Simulation summary

(110)-oriented silicon in which every top surface atom carries one F atom, etch step (*Si)(*SiF)SiF2 + F2(g) → (*Si)SiF3 + *SiF2 (F2 breaking the Si-Si chain bond; once the site has reacted with 1 F2), in-plane cell area of 1.25 nm² / r²SCAN+rVV10 (remark: a ligand bridges two atoms, which the equation doesn't show; the molecule's second half may instead land elsewhere or escape) / shorter formed Si–F bond length, final state 1.59 Å / length of the new Si-F bond in the product, longer of two 1.69 Å
clean InP(110) surface, etch step *InF + F2(g) → *InF-F + F (on 1 P), where F is shared with In (F2 splitting its F-F bond; once the site has reacted with 1 F2), cell area 1.47 nm² / ωB97M-V//r²SCAN+rVV10 (remark: not checked against measurements; a barrierless path may exist; a higher saddle may lie on the way; a lower path may exist; the saddle covers only a later part of the step) / activation energy from the initial state 0.13 eV / saddle-point energy relative to the separated reactants -5.85 eV
the gas-phase oxidative addition Pt(CH3)2(CO)2 + CH4 → PtH(CH3)3(CO)2 / ωB97M-V//ωB97X-D3(BJ) (remark: this method missed its lab check on transition metals' reaction enthalpies; the path may end in a higher isomer of the product) / molar reaction enthalpy Δ_rH at T = 298 K 141.9 kJ mol⁻¹ / reaction free energy ΔG at 100 °C and 1 bar 195.3 kJ mol⁻¹ / reaction free energy ΔG at 200 °C and 1 bar 209.8 kJ mol⁻¹ / reaction free energy ΔG at 300 °C and 1 bar 224.1 kJ mol⁻¹ / reaction free energy ΔG at 400 °C and 1 bar 238.2 kJ mol⁻¹
tetragonal BaTiO3 with Pb replacing Ba at the 180° domain wall on (100), biaxially clamped to SrTiO3 along a and b, defect charge state 0, located at (0, 0, 0) of the paraelectric parent cell, periodic wall area 65 Å² per defect, wall moved without bending / LDA on r²SCAN+rVV10 geometries (remark: not checked against measurements; may not be converged with the cell's length) / intrinsic domain-wall motion barrier (no defect) for the same wall area 0.378 eV